Calculated properties

At the DFT-r2SCAN level, YPt₄Sn₁₂ (space group Im3̄) shows an average QTAIM charge of Y of 1.64 e, an average QTAIM charge of Pt of -1.27 e and an average QTAIM charge of Sn of 0.29 e. According to DFT-r2SCAN, BaMgGa₃ (space group Cmcm) has an avg. Bader vol. (Ba) of 27.4 Å³, an avg. Bader vol. (Mg) of 10.2 Å³ and an avg. Bader vol. (Ga) of 30.0 Å³. At the r2SCAN+rVV10 level, C₁₂H₆HgI₂N₂O₂ (space group Cc) shows an avg. Bader vol. (Hg) of 25.1 Å³, an avg. Bader vol. (C) of 9.5 Å³, an avg. Bader vol. (O) of 18.0 Å³, an avg. Bader vol. (N) of 14.0 Å³, an avg. Bader vol. (H) of 6.2 Å³ and an avg. Bader vol. (I) of 49.1 Å³. At the r2SCAN + SOC level, CdAsP (space group I2₁2₁2₁) shows a spin-splitting energy ΔE (VB) of 19 meV, a SOC-induced conduction-band spin splitting of 0.00 meV and a k-linear conduction-band spin-splitting coefficient of 0.05 eV Å. At the r2SCAN+rVV10 level, La₂InBi (space group Cmcm) shows a L* of 71, a CIE 1976 a* coordinate of 1, a CIE b* of 1 and a C*_ab of 1. According to r2SCAN+U+rVV10, ordered Zr₀.₅Ti₀.₅Br₂ (space group Cm) has an avg. Bader vol. (Zr) of 15.5 Å³, an avg. Bader vol. (Ti) of 12.8 Å³ and an avg. Bader vol. (Br) of 31.2 Å³. According to r2SCAN shifted to the HSE06 gap, EuBS₃O₁₂ (space group C2/c) has a calculated excess of the optical onset over the energy gap of 0.00 eV, an optical absorption edge at 10 μm⁻¹ (direct transitions only) of 2.78 eV, an optical absorption coefficient for vertical transitions at a wavelength of 589 nm of 0.00 per μm and an ideal solar cell efficiency for a 0.5 μm thick absorber with direct absorption only of 8.0 %. At the DFT-r2SCAN level, Hf₂TiNi₂ (space group P4/mbm) shows a ΔH_f of -0.33 eV per atom. At the r2SCAN+rVV10 level, RbAgAl₂Cl₈ (space group P3̄) shows an electron effective mass in the ab plane of 0.49 mₑ and a conduction-band effective mass along c of 0.47 mₑ. At the r2SCAN+rVV10 level, TaS₂Br₂ (space group P1̄) shows a shortest S–S distance of 2.03 Å, a distance between the nearest tantalum and sulfur atoms of 2.47 Å and a distance between the nearest tantalum and bromine atoms of 2.72 Å. At the DFT-r2SCAN level, TiGeO4 (space group I-4m2) shows a splitting of the top two valence bands of 0.29 eV. At the r2SCAN+U shifted to the HSE06 gap level, SrCo₃(P₂O₇)₂ (space group P2₁/c) shows a b-axis refractive index at 589 nm of 1.70, a refractive index for 589 nm light polarised at an angle of 35° to the a-axis of 1.70 and a RI at 589 nm (13° from the c axis) of 1.72. According to DFT-HSE06, Tl₂NpBr₆ (space group P3̄1m) has a calculated minimum direct energy gap of 2.17 eV. At the DFT-r2SCAN level, Na4Si2S5 (space group P-1) shows an effective mass of holes at 8° to the b-axis of 0.85 mₑ, a hole effective mass at 15 degrees from the direction perpendicular to the bc plane of 9.4 mₑ and an effective mass of holes at 5° to the ab-plane normal of 28 mₑ. According to DFT-r2SCAN, SrCaZn₂Ga₂ (space group P3̄m1) has a distance between the nearest zinc and gallium atoms of 2.62 Å, a distance between the nearest calcium and zinc atoms of 3.05 Å and a distance between the nearest strontium and gallium atoms of 3.43 Å. According to DFT-r2SCAN, La₃Y₂NpN₆ (space group C2/m) has a net magnetic moment μ of 0.00 μ_B/atom.